1. (101) NiPdLa4 surface (No. 124), 9.5 Å film: GGA-PBEsol density of states within about 0.2 eV of the Fermi energy 1.289 states/eV per atom
2. (110) RuB2 surface (No. 59), 7.3 Å film: MS0 density of states within about 0.2 eV of the Fermi energy 0.339 states/eV per atom
3. (311) Te surface (No. 221), 10.5 Å film: HSE12s+SOC density of states within about 0.2 eV of the Fermi energy 0.412 states/eV per atom
4. (010) RuVO3 surface (No. 2), 8.5 Å film: r²SCAN (remark: doubtful) density of states within about 0.2 eV of the Fermi energy 0.302 states/eV per atom, spin polarization near the Fermi level 91.21 %, maximum site-projected spin moment 1.283 μ_B
5. (010) RhIrLa2Mg4 surface (No. 38), 8.3 Å film: r²SCAN density of states within about 0.2 eV of the Fermi energy 0.687 states/eV per atom
6. (11-20) ZrScPSe surface (No. 160), 9.2 Å film: r²SCAN density of states within about 0.2 eV of the Fermi energy 0.569 states/eV per atom
7. AuRa2O3, (001)-oriented film, about 13 Å thick (on the ordered crystal's own axes), with Ca for the outermost Ra: TM density of states within about 0.2 eV of the Fermi energy 0.075 states/eV per atom
8. (100) AgAuPdSc surface (No. 119), 6.0 Å film: HSE density of states within about 0.2 eV of the Fermi energy 0.622 states/eV per atom
9. (11-20) RhTi2N surface (No. 166), 4.4 Å film: GGA-PBEsol density of states within about 0.2 eV of the Fermi energy 1.001 states/eV per atom
10. (11-20) InZn2Sb2 surface (No. 164), 4.3 Å film: HSE density of states within about 0.2 eV of the Fermi energy 0.311 states/eV per atom
11. (001) AgMg2Sr surface (No. 63), 16.9 Å film: r²SCAN density of states within about 0.2 eV of the Fermi energy 0.496 states/eV per atom
12. TaTi2Ge2 (No. 127): r2SCAN+D3(BJ)-ATM density of states within about 0.2 eV of the Fermi energy 0.407 states/eV per atom